First-principles data

Zr2VN3 (P-3m1); WC (remark: doubtful); density of states within about 0.4 eV of the Fermi energy: 0.536 states/eV per atom